Calculated properties

We ran HSE06 on Cd₃BeSe₄ (space group I4̄2m) and found that its magnetic moment per atom is 0.00 μ_B/atom. When the Ta₂W(110) surface (space group I4/mmm) is calculated with r2SCAN, the surface energy per unit area is 2.85 J m-2.